Task: estimate the r2SCAN meta-GGA result for Ga₃AlSbP₂N in Pmm2.
Answer: atomic volume 19.0 Å³ per atom